Calculated properties

With r²SCAN+U+rVV10, we obtain for AgCl₄CsCu in P2₁/m an electric field gradient V_zz at Cs of -3.05 ×10²¹ V/m², a (V_xx − V_yy)/V_zz at the Cs site of 0.32, a modulus of the cesium nuclear quadrupole coupling e²Qq/h of 0.253 MHz, a highest Cs NQR frequency of 0.054 MHz, an electric field gradient V_zz at Ag of 4.54 ×10²¹ V/m² and a (V_xx − V_yy)/V_zz at the Ag site of 0.43. Calculations on Ni₄RuZr in F4̄3m with r2SCAN yield an electric field gradient V_zz at Zr of 0.00 ×10²¹ V/m², an electric field gradient V_zz at Ni of 0.20 ×10²¹ V/m², a (V_xx − V_yy)/V_zz at the Ni site of 0.00, a modulus of the nickel nuclear quadrupole coupling e²Qq/h of 0.776 MHz, a highest Ni NQR frequency of 0.388 MHz and an electric field gradient V_zz at Ru of 0.00 ×10²¹ V/m².